Calculations on HfZrN2 [P-6m2] (-1.6% biaxial strain in the (0001) plane) with TPSS (remark: doubtful) yield a mean Fermi speed of 5.055 10⁵ m/s.
Calculations on SnMg2SiO6 [R3] (-1.5% [0001] uniaxial strain) with MACE-MPA-0 (machine-learned potential) yield a V/N of 10.2 Å³ per atom.
With SevenNet-l3i5 (machine-learned potential), we obtain for CoRu [Pm] a K_0 of 220 GPa.
Calculations on CrVN2 [P4/mmm] with SevenNet-l3i5 (machine-learned potential) yield an elastic stiffness coefficient c44 of 28.10 GPa and a Hill-averaged Poisson ratio of 0.414.